Calculated properties

Q: What does B3LYP-D4/C-PCM with no outer waters give for the aqueous species Sc(C3H2O4)2(H2O)2⁻ (octahedral, singlet, ligand bound by 4 carboxyl O; ligand, in any protonation state: malonate)?
A: The shortest Sc–O bond distance to the ligand's carboxyl O is 2.051 angstrom, the longest bond distance between Sc and a carboxyl O of the ligand is 2.077 angstrom, the shortest Sc–OH2 bond length is 2.206 angstrom and the maximum Sc–O distance to coordinated water is 2.223 angstrom.

Task: estimate the B3LYP-D4/C-PCM with no outer waters result for the aqueous species Sc(C3H3O4)(H2O)5²⁺ (pentagonal bipyramidal, singlet, ligand bound by 2 carboxyl O, protonated at carboxyl O; ligand, in any protonation state: malonate).
Answer: shortest Sc–O bond distance to the ligand's carboxyl O 2.193 angstrom, longest bond distance between Sc and a carboxyl O of the ligand 2.215 angstrom, shortest Sc–OH2 bond length 2.160 angstrom and maximum Sc–O distance to coordinated water 2.187 angstrom